reaction Rh(acac)(cod)* → Rh(cyclo[CH2CH2CHCHCH2CHCHCH])(acac)* + H* on Rh(111) precovered with 1.3 acac per nm², 1.57 nm² cell, acac: acetylacetonate, cod: 1,5-cyclooctadiene by optB88-vdW//rev-vdW-DF2 (remark: the same calculation in rev-vdW-DF2 missed its lab check on clean surfaces' barriers; any barrier to entering the layer is left out) => transition-state energy referenced to the vapour-phase reactant -1.57 eV
surface reaction CH₃OH_ads → CH₃_ads + OH_ads on Mo(110) with a F precoverage of 10.7 × 10¹⁴ atoms/cm², 1.12 nm² surface supercell by RPBE//rev-vdW-DF2 (remark: the layer has a lower arrangement that the search missed; counts from the reactant's rearranged layer; the top may be too high, as its layer is in a higher form than the reactant's; any barrier to entering the layer is left out) => transition-state energy referenced to the vapour-phase reactant 1.27 eV